| formula | symmetry | system | method | remark | result |
|---|---|---|---|---|---|
| Hf5CN4(100) surface | C2/m, No. 12 | thickness t = 18.5 Å | BEEF-vdW | - | work function 4.1 eV |
| Pt8Zr(100) surface | I4/mmm, No. 139 | thickness t = 8.4 Å | vdW-DF3-opt1 | doubtful: it includes the strain energy of another functional's geometry | surface formation energy 2.5 J/m^2 |
| chromium selenide bromide | P3m1, No. 156 | 2D slab, number of layers: 1 | rVV10 | - | net magnetization 1.0 μB/atom |
| InZr3N2 | P6_3/mmc, No. 194 | neutral vacant nitrogen site (VN), 36-atom simulation cell, with respect to the elemental phases | HSE06 | doubtful: it includes the strain energy of another functional's geometry | energy of formation 3.5 eV |
| KBiSeTe | R3m | - | HSE06 | - | lattice constant a 4.408 Å; c lattice constant 24.05 Å; calculated density 5.598 g cm⁻³; mean NN distance 3.105 Å; shortest nearest-neighbor distance 2.995 Å |
| tetragonal calcium tungsten oxide | - | iron incorporated on the tungsten sublattice (FeW), x_Fe = 12.5% | PBEsol | - | net μ_spin per cell 2 μ_B; max. atomic spin moment m_s 1.237 μ_B |
| PdTa3(100) surface | Cmmm, No. 65 | thickness t = 8.6 Å | mBEEF | - | work function 4.0 eV |
| MgScZr2C | P4/mmm | O substituting for C, 1 in 6 | HSE06 | - | average DOS within approximately ±0.4 eV of the Fermi level 0.394 states/eV per atom |